Si₀.₅Ge₀.₅(100)-(2×1):H (1 H per dimer atom), inhibitor layer of (dimethylamino)trimethylsilane (bound by SiMe3(NMe2) + H* → SiC3H9* + C2H7N), 1.22 nm² cell, 0.8 molecules per nm² | r2SCAN+rVV10 (remark: this layer may not form) | mean silicon-germanium bond length to the surface: 2.41 Å | Bader charge of the largest adsorbed moiety of a molecule, averaged over the molecules: 0.32 e | Δμz of the cell relative to the uninhibited surface, with z along the outward normal and positive meaning positive end outward: 0.24 e Å